* Cd$_{5}$HgS$_{6}$ [No. 1]: HSE06+D3(BJ) (remark: doubtful: it includes the strain energy of another functional's geometry) energy of mixing from HgS and CdS in the P3221 structure 6.784 meV/atom